crystal  symmetry  system  method  remark  theoretical band gap [eV]  experiment
Ag2GaBSSe3  P1  +2% biaxial strain in the (001) plane, other dimensions held  DD-RSH-CAM  -  2.32  -
CrV₃Se₈  P-3m1  -  BEEF-vdW  -  0.00  -
zincblende indium(III) nitride  -  -  HSE06  -  0.53  band gap = 0.61 eV (zincblende, direct)
chalcostibite CuSbS2  Pnma  +1.5% uniaxial strain along [100]  DD-r²SCANH  -  1.45  CuSbS2 (Pnma): optical gap = 1.5 eV (surface oxidised to antimony oxide, optical measurements)
LaSeCl  Pmmn  -  rVV10  -  2.21  -
Al₆PAs₅  C222  (001)-plane biaxial strain: -1.5%  PBEsol  -  1.13  -
NaCl-type strontia  -  (110)-plane biaxial strain: +1.2%  HSE06  -  4.73  unstrained SrO (NaCl type, Fm-3m): band gap = 6.0 eV (approximate)
α-tin(II) sulfide  -  under biaxial strain of +3% in the (100) plane, other dimensions fixed  DD-RSH-CAM  doubtful: the result may owe much to the strain of another method's geometry  1.81  unstrained SnS (Pnma): band gap = 1.08 eV (300 K, optical absorption)
Zn₂Sr₃P₄  C2/m  -  LAK  doubtful: so small a gap may close between the k-points  0.08  -
Mg₂GeO₄ (magnesium orthogermanate)  Imma  -  LDA  -  3.10  Mg2GeO4 (spinel, Fd-3m): optical gap = 5.1 eV (film, spectroscopic ellipsometry)
BSeCl  Amm2  -1% [010] uniaxial strain  HSE06+D3  -  2.90  -
LN-type zinc metatitanate  -  -3% [0001] uniaxial strain  HSE06  -  4.58  unstrained ZnTiO3 (R-3): band gap = 3.1 eV
NaGeH₃ (germylsodium)  R3m  -  LDA  -  2.00  -
Y₂La₃Cd  P4/mmm  -  vdW-DF-cx  -  0.00  -
Mg4BiSbAs2O12  Amm2  -  DD-PBE0  -  5.53  -
Ni5GeAl  P4/mmm  -  AM05  -  0.00  -
CdCaF₄  I4₁/amd  fixed CaZnF₄ cell  DSH  -  9.95  -
Ga₂In₅P₅As₂  R3m  under biaxial strain of +1.5% in the (0001) plane, other dimensions fixed  HSE06  -  0.79  -
Sr₂H₄SeS₃  Cm  -3% [001] uniaxial strain  r²SCAN+rVV10  -  3.50  -
ordered CdS₀.₅Te₀.₅  R-3m  -  r²SCAN  -  0.00  -
W₂C (tungsten semicarbide)  I4/mcm  -  HSE06  -  0.00  W2C (orthorhombic, Pbcn): band gap = 0 eV (metallic, no gap)
Cr₂La₂O₃Se₂  I4/mmm  -  HSE06  not the ground state; doubtful  1.09  -
Ba2ScVO6  Fm-3m  -  r²SCAN  -  1.67  -
InPO₄ (indium(III) phosphate)  I4₁/amd  -  revM11  -  11.21  InPO4 (Cmcm): band gap = 3.8 eV
PtMn₂Fe  P4/mmm  -  WC  -  0.00  -
Zr4CO3  P2/m  on the lattice of Zr4CN3  HSE06  -  0.00  -
YB  Cmcm  -  PBEsol  -  0.00  -
Al₂Se₅  I4/m  (001)-plane biaxial strain: -1%  HISS  -  2.67  -
GaCuC₄N₄  P-43m  +0.75% [111] uniaxial strain  GLLB-SC  -  5.59  -
L12 trinickel aluminide  -  (110)-plane biaxial strain: +1.2%  HSE06  -  0.00  unstrained Ni3Al (Cu3Au type, Pm-3m): band gap = 0 eV (a metal, no gap)
Ga₃TlTe₄S₄  P1  -  HSE06  -  0.79  -
HgPb₄S₃Se₂  R3m  -  HSE03+SOC  -  0.92  -